Formula, System, Theory, Remark, "Integrated IR intensity of a single line as high as the loss peak, per cell [km/mol]"
α-cristobalite SiO2(101) surface with 4.9 single silanol groups per nm², "loss peak (mostly the O-H stretch of hydrogen-bonded OH bonded to Si) in the infrared difference spectrum (after less before, reacting groups only, field normal to the surface, 20 cm-1 line width) of the step O-HfCl3* + N2H4 → O-HfCl2(NHNH2)* + HCl (earlier: HfCl4 binds at O-H and loses Cl as HCl), simulation cell of 1.6 nm²", r²SCAN+rVV10, not checked against measurements; the product may have lower forms, 110